HSE06 on r2SCAN geometries gives a recoiling N atom in AlN in P63mc (wurtzite structure, bonded to 4 Al, 192-atom cell at 0 K, kicked about 3° off [10-10], 59° from pointing at a bonded neighbour, on a line that passes 0.5 Å from the Al atom 3.6 Å ahead, one trajectory after a recoil of 15.7 eV) (remark: not checked against measurements) a stored energy E_stored of the displacement damage after structural relaxation of 9.17 eV.